DFT results

According to r²SCAN, Bi2Mg3O6 (C2/m) has an ε∞ (r2SCAN) of 3.11.
According to r²SCAN, AlCNSi (Pmn2_1) has an ε∞ (r2SCAN) of 5.33.
According to r²SCAN, CdHg2S4Zn (P2) has an ε∞ (r2SCAN) of 7.60.
According to r²SCAN, BeHg3Te4 (P-43m) has an ε∞ (r2SCAN) of 11.56.
At the r²SCAN level, TlBi15O8F32 (P1) shows an ε∞ (r2SCAN) of 3.91.
According to r²SCAN, Ba4H6Lu3NaO6 (P2_1/c) has an ε∞ (r2SCAN) of 3.93.
According to r²SCAN, GaIrO3 (R-3) has an ε∞ (r2SCAN) of 6.35.
According to r²SCAN, GeSi4C5 (P63mc) has an ε∞ (r2SCAN) of 6.76.
According to r²SCAN, KNbO2 (P63/mmc) has an ε∞ (r2SCAN) of 7.95.
According to r²SCAN, RbGaF3 (P4/nmm) has an ε∞ (r2SCAN) of 2.53.
According to r²SCAN, NbO6TiY (P2_1/c) has an ε∞ (r2SCAN) of 4.95.
According to r²SCAN, Zr2ON2 (Ibca) has an ε∞ (r2SCAN) of 7.26.
According to r²SCAN, Be2GaGeN5Si (P2_1) has an ε∞ (r2SCAN) of 4.73.
At the r²SCAN level, Hg3Zn5Sn8P16 (C2) shows an ε∞ (r2SCAN) of 11.72.
At the r²SCAN level, CaAlSiN3 (CASN) (Cc) shows an ε∞ (r2SCAN) of 4.40.
According to r²SCAN, B2F6Te (C2) has an ε∞ (r2SCAN) of 4.39.